Computed values

According to LDA, Lu$_{4}$PdGe$_{8}$ (Pmm2, #25) has a volume of 18.7 Å³/atom.

At the MACE-MPA-0 (machine-learned potential) level, an ultrathin sheet of GeBi$_{2}$Te$_{4}$ shows a lowest optical phonon at the zone centre (negative if imaginary) of 25.50 cm⁻¹.